Calculated properties

DFT (r2SCAN) gives Y2Sc2InN5 in C2/m a V/N of 13.0 Å³ per atom.
rVV10 predicts that C12H8N2Se4 in P-1 has a m_e* of 0.48 m₀.
MACE-MPA-0 (machine-learned potential) predicts that MnBi2AlO6 in R3 has a lowest zone-centre optic mode frequency (negative when imaginary) of -235.4 cm-1.
MACE-MPA-0 (machine-learned potential) gives CaIn2GeO6 in R-3 an elastic stiffness c44 of 33.96 GPa, a Hill-averaged Poisson ratio of 0.255, a longitudinal wave speed c_L in a polycrystal of 5.514 km/s, a polycrystalline transverse sound velocity of 3.163 km/s and a θ_D from elastic constants of 435.3 K.
DFT-PBEsol predicts that CrPt6As in P4/mmm has an enthalpy of formation of -0.10 eV atom⁻¹.
DFT (r2SCAN) gives ScRu2BP in Cmcm (on the lattice of YRu2BP) a bulk modulus K of 156 GPa.
HSEsol gives AlCl3 in R-3 (on the lattice of CoCl3) a calculated energy gap of 6.59 eV.
PET-OMat-S (machine-learned potential) predicts that YAgAl in P-62m has a θ_D from elastic constants of 291.0 K.